Computed values

compound & symmetry & system & experiment & theory & remark & result \\
\hline
In2Ga3AsSb4 & Imm2 & - & - & r2SCAN & - & volume per atom 30.0 Å3/atom \\
rock-salt BaO & Fm-3m & +1% biaxial strain in the (001) plane & - & rigid-ion Morse (force field) & - & E(ε) − E(0) 1.877 meV/atom; average in-plane normal stress (+ tensile, − compressive) 1.405 GPa \\
β-W-type Nb$_3$In & - & - & - & rev-vdW-DF2 & - & density of states N(E) averaged over approximately E$_F$ ± 0.4 eV 1.356 states/eV per atom \\
reidite (ZrSiO4) & I41/a & +2.4% biaxial strain in the (001) plane, other dimensions held & - & rigid-ion Morse (force field) & - & frequency of the lowest Γ-point optical mode (negative values denote imaginary frequencies) 219.4 cm⁻¹ \\
monoclinic ordered Cd$_{0.75}$Hg$_{0.25}$SbAs$_{0.5}$P$_{0.5}$ & Cm, #8 & - & - & r2SCAN & - & density of states N(E) averaged over approximately E$_F$ ± 0.4 eV 0.371 states/eV per atom; highest Γ-point phonon frequency of the simulation cell 233.6 cm⁻¹; ΔH$_{mix}$ relative to Cd$_3$HgSb$_4$As$_4$ (R3m) and Cd$_3$HgSb$_4$P$_4$ (R3m) 3.693 meV/atom \\
orthorhombic ordered Ge$_{0.5}$Si$_{2.5}$C & Pmm2, #25 & [100] axis strained uniaxially by +1.2% & - & r2SCAN & doubtful: the average over energy may be far from the value at the Fermi level itself, and can even change the other way & density of states N(E) averaged over approximately E$_F$ ± 0.2 eV 0.035 states/eV per atom \\
Cs2ZnF4 & I4/mmm & - & - & HSEsol+SOC & - & electron effective mass m* 0.43 m_0 \\
trigonal TiSn$_3$S$_6$Te$_2$ & P3m1, #156 & - & - & r²SCAN+D3(BJ) & - & density of states N(E) averaged over approximately E$_F$ ± 0.4 eV 0.247 states/eV per atom \\
hexagonal ScIrGa & P$\bar{6}$m2, #187 & - & - & HSEsol+SOC & - & volume per atom 16.3 Å3/atom \\
PdSnTe2 & R-3m & - & - & PET-OMAD-S (machine-learned potential) & - & frequency of the lowest Γ-point optical mode (negative values denote imaginary frequencies) 87.23 cm⁻¹ \\
NbCoSn & F-43m & - & - & LDA & - & ΔH$_f$ -0.45 eV/atom \\
trigonal Ca$_2$MnI$_6$ & P$\bar{3}$1m, #162 & - & - & LDA & - & magnetization M 0.56 Bohr magnetons per atom \\
NaMnSb & P4/nmm & -1% uniaxial strain along [100] & unstrained NaMnSb (PbFCl type, P4/nmm): ordered moment 4.08 μB (for Mn, extrapolated to 0 K) & PBEsol & - & highest Γ-point phonon frequency of the simulation cell 204.1 cm⁻¹; largest atomic spin magnetic moment 3.882 μB; E(ε) − E(0) 0.390 meV/atom; uniaxial stress (+ tensile, − compressive) -0.501 GPa \\
trigonal Cs$_3$F$_2$Br & P$\bar{3}$m1, #164 & - & - & HSE06 & - & theoretical minimum direct energy gap 5.415 eV \\
CuRhS2 & R-3m & - & - & r²SCAN-L & - & volume per atom 18.4 Å3/atom \\
tetragonal Al$_4$NAs$_2$Sb & I$\bar{4}$2m, #121 & under 0.5 GPa & - & PBEsol & - & volume per atom 19.9 Å3/atom \\
PdPtNi2 & P4/mmm & - & - & PBEsol & - & ΔH$_f$ -0.02 eV/atom \\
rhombohedral YCuOS & R$\bar{3}$m, #166 & - & - & r²SCAN50 & - & theoretical minimum direct energy gap 5.600 eV \\
cubic NbIrPb & F$\bar{4}$3m, #216 & - & - & PBEsol+DMFT & - & theoretical electronic band gap 0.73 eV \\
tetragonal SrZn$_2$GaGe & I4mm, #107 & - & - & HISS & - & density of states N(E) averaged over approximately E$_F$ ± 0.2 eV 0.186 states/eV per atom \\
Cu2Si & Fm-3m & - & - & PBEsol & - & frequency of the lowest Γ-point optical mode (negative values denote imaginary frequencies) 169.3 cm⁻¹ \\
monoclinic CsHTe$_3$ & P2$_1$, #4 & - & - & PBEsol & without LO-TO splitting & ω$_{max}$(Γ) 1405 cm⁻¹ \\
AgPF4 & P4/mmm & - & - & TPSSh & - & theoretical electronic band gap 2.18 eV \\
rhombohedral ordered K$_{0.5}$Na$_{0.5}$Se$_3$At & R3, #146 & - & - & PBEsol & without LO-TO splitting & ω$_{max}$(Γ) 252 cm⁻¹ \\
monoclinic KAsF$_4$ & C2, #5 & under biaxial strain of +0.75% in the (001) plane & - & r2SCAN & - & lattice parameter b 4.577 Å; unit cell dimension c 6.080 Å; ρ 3.068 g/cm^3; average nearest-neighbour interatomic distance 1.982 Å; longest As–neighbour distance in the first coordination sphere 1.929 Å; strain perpendicular to the (001) plane -0.823 % \\
orthorhombic ordered AlAs$_{0.6}$Sb$_{0.4}$ & Imm2, #44 & biaxially strained by +3% in the (001) plane, cell otherwise fixed & - & HSE06 & - & theoretical minimum direct energy gap 1.546 eV \\
trigonal bismuth sulfochloride & P3m1, #156 & - & - & AFQMC & - & atomisation energy per atom 3.042 eV/atom \\
rhombohedral PbCaS$_2$ & R$\bar{3}$m, #166 & - & - & PBEsol & - & elastic Debye temperature θ$_D$ 292.3 K \\
orthorhombic ordered Mg$_{0.4}$Cd$_{0.2}$Zn$_{0.4}$Se & Imm2, #44 & - & - & PET-OMat-S (machine-learned potential) & - & volume per atom 26.1 Å3/atom \\
CsRbLiInH6 & P3m1 & +1.6% biaxial strain in the (0001) plane & - & r2SCAN & - & theoretical minimum direct energy gap 2.149 eV \\
monoclinic Bi$_2$TlO$_4$F & C2/m, #12 & lattice fixed to that of Bi$_2$InO$_4$F & - & PBEsol & without LO-TO splitting & ω$_{max}$(Γ) 489 cm⁻¹ \\
orthorhombic Pb$_2$NiN$_2$ & Fmmm, #69 & - & - & LDA & doubtful: it includes the strain energy of another functional's geometry & ΔH$_f$ 0.48 eV/atom \\